| Formula | Symmetry | Case | Theory | V/N [Å^3/atom] |
|---|---|---|---|---|
| cubic K2HfNbO6 | Fm-3m, No. 225 | - | MS0 | 13.5 |
| orthorhombic Al3PAs2 | Imm2, No. 44 | under 8 GPa | r2SCAN meta-GGA | 20.3 |
| CeY3Ag2 | P4/mmm | - | MACE-MPA-0 (machine-learned potential) | 26.7 |
| tetragonal In6P5As | P-4m2, No. 115 | - | SCAN+rVV10 | 25.8 |
| trigonal PbRuTeO6 | P312, No. 149 | under 2.5 GPa | vdW-DF2 | 15.0 |
| Pt5S3Se5Te2 | P3m1 | at 8 GPa | BEEF-vdW | 19.3 |
| rhombohedral SrAg6F8 | R-3, No. 148 | - | PET-MAD-S 1.6 (machine-learned potential) | 15.6 |
| rhombohedral zinc silicon nitride | R3m, No. 160 | under 15 GPa | SevenNet-l3i5+D3(BJ) (machine-learned potential) | 9.8 |